Calculated properties

4H-silicon carbide, interstitial Rh atom (Rhᵢ), 4H polytype, charge +2, spin 1/2, about Cs symmetry, nucleus: Si with 4 C at 1.87 to 1.90 Å, 4.02 Å from the atom with the most spin, mean of 2 alike; HSE06 (remark: the isotropic part lacks core polarization); eigenvalue of A(²⁹Si) closest to zero: -10.0 MHz; intermediate-magnitude principal value of the ²⁹Si hyperfine tensor: -10.1 MHz; ²⁹Si principal hyperfine coupling constant of largest magnitude: -14.5 MHz
beta-silicon nitride, Hf–B complex (Hf(Si)–B(Si)), charge 0, spin 1/2, about Cs symmetry, nucleus: Si with 4 N at 1.73 to 1.75 Å, 3.31 Å from the atom with the most spin, mean of 2 alike; HSE06 (remark: the isotropic part lacks core polarization); eigenvalue of A(²⁹Si) closest to zero: 2.78 MHz; intermediate-magnitude principal value of the ²⁹Si hyperfine tensor: 4.00 MHz; ²⁹Si principal hyperfine coupling constant of largest magnitude: 4.12 MHz